Simulation summary

With HSE, we obtain for Al on Ga's site next to a vacancy of Zn in InGaZnO4 [P2/m] (Ga and Zn ordered in rows, charge -1, spin 1/2, about C1 symmetry, nucleus: Ga with 4 O at 1.83 to 1.89 Å, 2.39 Å from the atom with the most spin) (remark: this charge is never the stable one) a quadrupole coupling eQVzz/h of ⁶⁹Ga of -20.3 MHz, a field-gradient asymmetry η of 0.68, a net spin on the atom (in its Voronoi cell) of -0.005 electrons, a net s spin on the atom (in its PAW sphere) of -0.003 electrons, a net p spin on the atom (in its PAW sphere) of -0.005 electrons and a net d spin on the atom (in its PAW sphere) of 0.002 electrons.
With PBEsol on HSE06 geometries, we obtain for the (Al_Ga + N_i) complex in gallium nitride (GaN) (charge 0, spin 1/2, about C1 symmetry, nucleus: Ga with 4 N at 1.91 to 1.95 Å, 5.38 Å from the atom with the most spin) a quadrupole coupling eQVzz/h of ⁶⁹Ga of 6.10 MHz and a net spin on the atom (in its Voronoi cell) of 0.003 electrons.
With PBEsol on HSE06 geometries, we obtain for Zn_Ga in β-gallium oxide (charge 0, spin 1/2, on the Ga site with 4 O at a mean 1.84 Å, about Cs symmetry, nucleus: Ga with 6 O at 1.94 to 2.09 Å, 3.71 Å from the atom with the most spin) a quadrupole coupling eQVzz/h of ⁶⁹Ga of 12.9 MHz and a net spin on the atom (in its Voronoi cell) of 0.000 electrons.